DFT results

Formula & Symmetry & System & Functional & Remark & Result \\
\hline
TiNbGaC & P$\bar{6}$m2 & Ta incorporated on the Nb sublattice, 1-in-8 replacement & BEEF-vdW & - & density of states within about 0.4 eV of the Fermi level 0.349 states/eV per atom \\
LaY$_{2}$In$_{9}$ & P4/mmm & Pb incorporated on the In sublattice (site 3 of 4), 1-in-18 replacement & DFT-PBEsol & - & density of states within about 0.4 eV of the Fermi level 0.451 states/eV per atom \\
V$_{3}$Ir$_{5}$ & Amm2 & - & N12 & - & density of states within about 0.4 eV of the Fermi level 0.902 states/eV per atom \\
Ta$_{7}$Se$_{12}$ & C2/m & - & HISS & - & density of states within about 0.4 eV of the Fermi level 0.326 states/eV per atom \\
WRuIr2O8 & Cmm2 & neutral Ir vacancy (site 2 of 2), 24-atom cell & DFT (LDA) & - & density of states within about 0.4 eV of the Fermi level 0.465 states/eV per atom \\
Au$_{2}$In$_{3}$Sb & P$\bar{4}$m2 & Cu incorporated on the Au sublattice, 1-in-8 replacement & DFT-HSE06 & - & density of states within about 0.4 eV of the Fermi level 0.321 states/eV per atom \\
LaCuGa & P31m & - & DFT-PBEsol & - & density of states within about 0.4 eV of the Fermi level 0.570 states/eV per atom \\
W$_{2}$V$_{2}$S$_{5}$Te$_{3}$ & Pm & neutral W vacancy (4-fold site), 24 atoms per supercell & HSE06+D3(BJ) & - & density of states within about 0.4 eV of the Fermi level 0.305 states/eV per atom \\
CaY$_{3}$Ni$_{8}$ & Cm & Cu incorporated on the Ni sublattice (site 3 of 4), 1-in-24 replacement & DFT-PBEsol & - & density of states within about 0.4 eV of the Fermi level 0.745 states/eV per atom \\
Sc$_{4}$AgCu$_{2}$Ga & R$\bar{3}$m & Li incorporated on the Ag sublattice, 1-in-4 replacement & DFT-HSE06 & - & density of states within about 0.4 eV of the Fermi level 0.574 states/eV per atom \\
iridium oxide & Pa$\bar{3}$ & Br incorporated on the O sublattice, 12.5% Br doping & vdW-DF-cx & - & density of states within about 0.4 eV of the Fermi level 0.631 states/eV per atom \\
Ti$_{2}$Sn$_{3}$Se$_{10}$ & P$\bar{1}$ & Al incorporated on the Sn sublattice (site 2 of 2), 1-in-6 replacement & HSEsol & - & density of states within about 0.4 eV of the Fermi level 0.254 states/eV per atom \\
half-Heusler ZrNiBi & - & Cu incorporated on the Ni sublattice, 1-in-8 replacement & DFT-PBEsol & doubtful: the cell may not be fully relaxed & density of states within about 0.4 eV of the Fermi level 0.713 states/eV per atom \\
full-Heusler Co$_{2}$MnGa & - & Al incorporated on the Co sublattice, 1-in-16 replacement & DFT-PBEsol & - & density of states within about 0.4 eV of the Fermi level 0.641 states/eV per atom; spin polarisation near the Fermi level 53.75 %; net spin moment of the cell 32.4 μB; largest spin moment on one atom 2.690 μB \\
V$_{3}$Rh$_{5}$ & Amm2 & neutral Rh vacancy (site 3 of 3), 32 atoms per supercell & AM05 & - & density of states within about 0.4 eV of the Fermi level 1.081 states/eV per atom \\
CaLa$_{2}$SnN & P2/m & - & DFT-PBEsol & - & density of states within about 0.4 eV of the Fermi level 0.478 states/eV per atom \\